Calculated properties

Formula  Case  Theory  Remark  Result
ZrO2:Ti (Pca2₁, Ti on 9.38% of cation sites)  stress-free, one quasi-random Zr29Ti3O64 cell, single domain, axis 1 the long one and 3 along the polarization as counted from fluorite  r²SCAN+rVV10  not checked against measurements  d33 piezoelectric coefficient -4.5 pm/V; d31 piezoelectric coefficient -11.8 pm/V; d32 piezoelectric coefficient -4.1 pm/V; d15 piezoelectric coefficient -7.8 pm/V; d24 piezoelectric coefficient 7.1 pm/V; thin-film piezoelectric coefficient d33,f along c, substrate-clamped -7.63 pm/V
wurtzite-phase AlN in which 12.5% of the cations are replaced by magnesium and 12.5% by hafnium, with the substituents filling neighboring basal cation layers one by one  stress-free, Al36Mg6Hf6N48 cell, single domain  DFT (LDA)  the same calculation in r2SCAN+rVV10 missed its lab check  d33 piezoelectric coefficient 6.9 pm/V; d31 piezoelectric coefficient -2.9 pm/V; d15 piezoelectric coefficient -5.9 pm/V; thin-film piezoelectric coefficient d33,f along c, substrate-clamped 4.65 pm/V
GaN (wurtzite), Sr content 12.5% and Sn content 12.5% of cation sites  stress-free, one quasi-random Ga36Sr6Sn6N48 cell, single domain  r²SCAN+rVV10  this method missed its lab check; the gap is narrow, which makes responses unsure  d33 piezoelectric coefficient 4.3 pm/V; d31 piezoelectric coefficient -2.2 pm/V; d15 piezoelectric coefficient -4.8 pm/V; thin-film piezoelectric coefficient d33,f along c, substrate-clamped 2.79 pm/V
wurtzite-structure GaN with 41.7% of its cation sites occupied by Lu  stress-free, one quasi-random Ga28Lu20N48 cell, single domain  DFT-PBEsol  the same calculation in r2SCAN+rVV10 missed its lab check  d33 piezoelectric coefficient 19.8 pm/V; d31 piezoelectric coefficient -8.1 pm/V; d15 piezoelectric coefficient -4.2 pm/V; thin-film piezoelectric coefficient d33,f along c, substrate-clamped 9.67 pm/V
wurtzite GaN with Lu on 8.33% of the cation sites  stress-free, one quasi-random Ga44Lu4N48 cell, single domain  DFT-PBEsol  the same calculation in r2SCAN+rVV10 missed its lab check  d33 piezoelectric coefficient 4.4 pm/V; d31 piezoelectric coefficient -2.1 pm/V; d15 piezoelectric coefficient -3.4 pm/V; thin-film piezoelectric coefficient d33,f along c, substrate-clamped 3.04 pm/V
GaN (wurtzite), Sr content 4.17% and Zr content 4.17% of cation sites  stress-free, one quasi-random Ga44Sr2Zr2N48 cell, single domain  DFT-PBEsol  the same calculation in r2SCAN+rVV10 missed its lab check  d33 piezoelectric coefficient 4.3 pm/V; d31 piezoelectric coefficient -2.0 pm/V; d15 piezoelectric coefficient -3.8 pm/V; thin-film piezoelectric coefficient d33,f along c, substrate-clamped 3.00 pm/V
GaN (wurtzite), Li content 12.5% and Zr content 25% of cation sites  stress-free, one quasi-random Ga30Zr12Li6N48 cell, single domain  DFT (LDA)  the same calculation in r2SCAN+rVV10 missed its lab check  d33 piezoelectric coefficient 28.0 pm/V; d31 piezoelectric coefficient -9.8 pm/V; d15 piezoelectric coefficient -3.4 pm/V; thin-film piezoelectric coefficient d33,f along c, substrate-clamped 16.04 pm/V
wurtzite GaN with Be on 12.5% of the cation sites and Si on 12.5% of the cation sites  stress-free, one quasi-random Ga36Be6Si6N48 cell, single domain  r²SCAN+rVV10  this method missed its lab check  d33 piezoelectric coefficient 1.9 pm/V; d31 piezoelectric coefficient -1.1 pm/V; d15 piezoelectric coefficient -2.4 pm/V; thin-film piezoelectric coefficient d33,f along c, substrate-clamped 1.36 pm/V
wurtzite-structure GaN with 8.33% of its cation sites occupied by Gd  stress-free, one quasi-random Ga44Gd4N48 cell, single domain  DFT-r2SCAN  the same calculation in r2SCAN+rVV10 missed its lab check  d33 piezoelectric coefficient 4.2 pm/V; d31 piezoelectric coefficient -2.0 pm/V; d15 piezoelectric coefficient -3.4 pm/V; thin-film piezoelectric coefficient d33,f along c, substrate-clamped 2.94 pm/V
orthorhombic (oIII, Pca2_1) Hf0.75Zr0.25O2 with 4.69% of its oxygen sites left vacant without charge compensation  stress-free, one quasi-random Hf24Zr8O61 cell, single domain, axis 1 the long one and 3 along the polarization as counted from fluorite  r²SCAN+rVV10  not checked against measurements  d33 piezoelectric coefficient -3.7 pm/V; d31 piezoelectric coefficient -1.5 pm/V; d32 piezoelectric coefficient -2.0 pm/V; d15 piezoelectric coefficient -1.9 pm/V; d24 piezoelectric coefficient 6.9 pm/V; thin-film piezoelectric coefficient d33,f along c, substrate-clamped -4.84 pm/V
polar o-Hf0.75Zr0.25O2 with 3.12% of the cations replaced by Sr and 1.56% of the O sites left vacant as compensation  stress-free, one quasi-random Hf23Zr8SrO63 cell, single domain, axis 1 the long one and 3 along the polarization as counted from fluorite  DFT-PBEsol  not checked against measurements  d33 piezoelectric coefficient -2.2 pm/V; d31 piezoelectric coefficient -2.0 pm/V; d32 piezoelectric coefficient -2.7 pm/V; d15 piezoelectric coefficient -2.7 pm/V; d24 piezoelectric coefficient 7.3 pm/V; thin-film piezoelectric coefficient d33,f along c, substrate-clamped -3.77 pm/V
wurtzite AlN with In on 16.7% of the cation sites  stress-free, one quasi-random Al40In8N48 cell, single domain  DFT-PBEsol  the same calculation in r2SCAN+rVV10 missed its lab check  d33 piezoelectric coefficient 5.7 pm/V; d31 piezoelectric coefficient -2.6 pm/V; d15 piezoelectric coefficient -3.9 pm/V; thin-film piezoelectric coefficient d33,f along c, substrate-clamped 4.14 pm/V
Y-doped ferroelectric ZrO2 (Pca21, 12.5% cation substitution, 3.12% of O sites vacant for charge compensation) with dopants filling adjacent (001) cation planes one after another  stress-free, Zr28Y4O62 cell, single domain, axis 1 the long one and 3 along the polarization as counted from fluorite  DFT-r2SCAN  not checked against measurements; the polar phase is strongly distorted; functionals disagree widely  d33 piezoelectric coefficient 2.4 pm/V; thin-film piezoelectric coefficient d33,f along c, substrate-clamped 1.54 pm/V
polar orthorhombic (Pca21) ZrO2 with Al on 6.25% of the cation sites and W on 3.12% of the cation sites  stress-free, one quasi-random Zr29Al2WO64 cell, single domain, axis 1 the long one and 3 along the polarization as counted from fluorite  r²SCAN+rVV10  not checked against measurements; uncertain, as one strain is very soft  d33 piezoelectric coefficient -3.8 pm/V; d31 piezoelectric coefficient -6.4 pm/V; d32 piezoelectric coefficient -3.6 pm/V; d15 piezoelectric coefficient -6.9 pm/V; d24 piezoelectric coefficient 12.6 pm/V
ZrO2:Ti (Pca2₁, Ti on 6.25% of cation sites)  stress-free, one quasi-random Zr30Ti2O64 cell, single domain, axis 1 the long one and 3 along the polarization as counted from fluorite  DFT-HSE06  not checked against measurements  d33 piezoelectric coefficient -2.0 pm/V; d31 piezoelectric coefficient -9.0 pm/V; d32 piezoelectric coefficient -2.8 pm/V; d15 piezoelectric coefficient -7.8 pm/V; d24 piezoelectric coefficient 7.4 pm/V; thin-film piezoelectric coefficient d33,f along c, substrate-clamped -4.47 pm/V
polar orthorhombic (Pca21) ZrO2 with Gd on 3.12% of the cation sites and Ta on 3.12% of the cation sites  stress-free, one quasi-random Zr30GdTaO64 cell, single domain, axis 1 the long one and 3 along the polarization as counted from fluorite  DFT-HSE06  not checked against measurements  d33 piezoelectric coefficient -1.8 pm/V; d31 piezoelectric coefficient -5.1 pm/V; d32 piezoelectric coefficient -2.4 pm/V; d15 piezoelectric coefficient -4.2 pm/V; d24 piezoelectric coefficient 7.6 pm/V; thin-film piezoelectric coefficient d33,f along c, substrate-clamped -3.80 pm/V
AlN (wurtzite), Mg content 8.33% and Hf content 8.33% of cation sites  stress-free, one quasi-random Al40Mg4Hf4N48 cell, single domain  DFT-r2SCAN  the same calculation in r2SCAN+rVV10 missed its lab check  d33 piezoelectric coefficient 8.5 pm/V; d31 piezoelectric coefficient -3.2 pm/V; d15 piezoelectric coefficient -2.6 pm/V; thin-film piezoelectric coefficient d33,f along c, substrate-clamped 6.06 pm/V
wurtzite Al0.75Sc0.25N with Ca on 18.8% of the cation sites and compensating vacancies on 6.25% of the N sites  stress-free, one quasi-random Al27Sc12Ca9N45 cell, single domain  r²SCAN+rVV10  this method missed its lab check  d33 piezoelectric coefficient 39.5 pm/V; d31 piezoelectric coefficient -14.4 pm/V; d15 piezoelectric coefficient -2.0 pm/V; thin-film piezoelectric coefficient d33,f along c, substrate-clamped 18.60 pm/V
w-AlN:In with In at 25% of cation sites, located in every other (0001) cation plane  stress-free, Al36In12N48 cell, single domain  DFT (LDA)  the same calculation in r2SCAN+rVV10 missed its lab check  d33 piezoelectric coefficient 5.0 pm/V; d31 piezoelectric coefficient -2.5 pm/V; d15 piezoelectric coefficient -4.8 pm/V; thin-film piezoelectric coefficient d33,f along c, substrate-clamped 3.55 pm/V
AlN (wurtzite), Ga content 16.7% and Lu content 16.7% of cation sites  stress-free, one quasi-random Al32Ga8Lu8N48 cell, single domain  DFT (LDA)  the same calculation in r2SCAN+rVV10 missed its lab check  d33 piezoelectric coefficient 9.8 pm/V; d31 piezoelectric coefficient -4.0 pm/V; d15 piezoelectric coefficient -3.8 pm/V; thin-film piezoelectric coefficient d33,f along c, substrate-clamped 6.30 pm/V
wurtzite Al0.67Sc0.33N with Ca on 4.17% of the cation sites and O on 4.17% of the anion sites  stress-free, one quasi-random Al30Sc16Ca2N46O2 cell, single domain  DFT-HSE06  the same calculation in r2SCAN+rVV10 missed its lab check  d33 piezoelectric coefficient 32.3 pm/V; d31 piezoelectric coefficient -11.2 pm/V; d15 piezoelectric coefficient -2.1 pm/V; thin-film piezoelectric coefficient d33,f along c, substrate-clamped 16.11 pm/V
wurtzite Al0.75Sc0.25N with Zn on 2.08% of the cation sites and Zr on 2.08% of the cation sites  stress-free, one quasi-random Al34Sc12ZrZnN48 cell, single domain  DFT-PBEsol  the same calculation in r2SCAN+rVV10 missed its lab check  d33 piezoelectric coefficient 18.7 pm/V; d31 piezoelectric coefficient -7.0 pm/V; d15 piezoelectric coefficient -3.1 pm/V; thin-film piezoelectric coefficient d33,f along c, substrate-clamped 10.62 pm/V
polar o-HfO2 with 6.25% of the cations replaced by Bi and 1.56% of the O sites left vacant as compensation  stress-free, one quasi-random Hf30Bi2O63 cell, single domain, axis 1 the long one and 3 along the polarization as counted from fluorite  DFT-PBEsol  not checked against measurements  d33 piezoelectric coefficient -1.8 pm/V; d31 piezoelectric coefficient -3.4 pm/V; d32 piezoelectric coefficient -2.2 pm/V; d15 piezoelectric coefficient -3.6 pm/V; d24 piezoelectric coefficient 7.3 pm/V; thin-film piezoelectric coefficient d33,f along c, substrate-clamped -3.55 pm/V
wurtzite-structure Al0.67Sc0.33N with 8.33% of its cation sites occupied by La  stress-free, one quasi-random Al28Sc16La4N48 cell, single domain  DFT-PBEsol  the same calculation in r2SCAN+rVV10 missed its lab check  d33 piezoelectric coefficient 25.3 pm/V; d31 piezoelectric coefficient -9.8 pm/V; d15 piezoelectric coefficient -5.7 pm/V; thin-film piezoelectric coefficient d33,f along c, substrate-clamped 13.16 pm/V
polar o-HfO2 with 6.25% of the cations replaced by Fe and 1.56% of the O sites left vacant as compensation  stress-free, one quasi-random Hf30Fe2O63 cell, single domain, axis 1 the long one and 3 along the polarization as counted from fluorite  DFT (LDA)  not checked against measurements  d33 piezoelectric coefficient -2.7 pm/V; d31 piezoelectric coefficient -3.2 pm/V; d32 piezoelectric coefficient -2.0 pm/V; d15 piezoelectric coefficient -3.2 pm/V; d24 piezoelectric coefficient 7.7 pm/V; thin-film piezoelectric coefficient d33,f along c, substrate-clamped -4.37 pm/V
Al0.75Sc0.25N (wurtzite), Mg content 8.33% and Hf content 8.33% of cation sites  stress-free, one quasi-random Al28Sc12Hf4Mg4N48 cell, single domain  r²SCAN+rVV10  this method missed its lab check  d33 piezoelectric coefficient 29.3 pm/V; d31 piezoelectric coefficient -10.5 pm/V; d15 piezoelectric coefficient -2.5 pm/V; thin-film piezoelectric coefficient d33,f along c, substrate-clamped 14.41 pm/V
wurtzite AlN with oxygen substituted on 12.5% of anion sites and a compensating cation-vacancy concentration of 4.17% of cation sites  stress-free, Al46N42O6 cell, single domain  DFT-r2SCAN  the same calculation in r2SCAN+rVV10 missed its lab check  d33 piezoelectric coefficient 5.4 pm/V; d31 piezoelectric coefficient -2.5 pm/V; d15 piezoelectric coefficient -2.7 pm/V; thin-film piezoelectric coefficient d33,f along c, substrate-clamped 4.01 pm/V
polar orthorhombic (Pca21) ZrO2 with Zn on 6.25% of the cation sites and compensating vacancies on 3.12% of the O sites  stress-free, one quasi-random Zr30Zn2O62 cell, single domain, axis 1 the long one and 3 along the polarization as counted from fluorite  r²SCAN+rVV10  not checked against measurements  d33 piezoelectric coefficient -1.4 pm/V; d31 piezoelectric coefficient -0.4 pm/V; d32 piezoelectric coefficient -3.5 pm/V; d15 piezoelectric coefficient 0.2 pm/V; d24 piezoelectric coefficient 12.9 pm/V; thin-film piezoelectric coefficient d33,f along c, substrate-clamped -2.66 pm/V
polar orthorhombic (Pca2_1) Hf0.5Zr0.5O2, Y on 3.12% of cation sites, Gd on 3.12% of cation sites, compensating O vacancies on 1.56% of O sites  stress-free, one quasi-random Hf15Zr15YGdO63 cell, single domain, axis 1 the long one and 3 along the polarization as counted from fluorite  DFT-HSE06  not checked against measurements  d33 piezoelectric coefficient -1.6 pm/V; d31 piezoelectric coefficient -3.4 pm/V; d32 piezoelectric coefficient -2.2 pm/V; d15 piezoelectric coefficient -3.6 pm/V; d24 piezoelectric coefficient 6.3 pm/V; thin-film piezoelectric coefficient d33,f along c, substrate-clamped -3.23 pm/V
ZnO (wurtzite), Na content 4.17% and Sc content 4.17% of cation sites  stress-free, one quasi-random Zn44Na2Sc2O48 cell, single domain  DFT-HSE06  the same calculation in r2SCAN+rVV10 missed its lab check  d33 piezoelectric coefficient 12.3 pm/V; d31 piezoelectric coefficient -5.6 pm/V; d15 piezoelectric coefficient -9.9 pm/V; thin-film piezoelectric coefficient d33,f along c, substrate-clamped 6.42 pm/V
polar o-phase of Hf0.5Zr0.5O2 (Pca2_1) with Sn substituting 6.25% of the cations and 1.56% of the O sites left vacant without charge compensation  stress-free, one quasi-random Hf15Zr15Sn2O63 cell, single domain, axis 1 the long one and 3 along the polarization as counted from fluorite  DFT-r2SCAN  not checked against measurements  d33 piezoelectric coefficient -1.6 pm/V; d31 piezoelectric coefficient -6.0 pm/V; d32 piezoelectric coefficient -2.5 pm/V; d15 piezoelectric coefficient -5.1 pm/V; d24 piezoelectric coefficient 7.2 pm/V; thin-film piezoelectric coefficient d33,f along c, substrate-clamped -3.77 pm/V
GaN (wurtzite), Sr content 8.33% and Si content 8.33% of cation sites  stress-free, one quasi-random Ga40Sr4Si4N48 cell, single domain  DFT-r2SCAN  the same calculation in r2SCAN+rVV10 missed its lab check  d33 piezoelectric coefficient 3.8 pm/V; d31 piezoelectric coefficient -1.6 pm/V; d15 piezoelectric coefficient -3.9 pm/V; thin-film piezoelectric coefficient d33,f along c, substrate-clamped 2.75 pm/V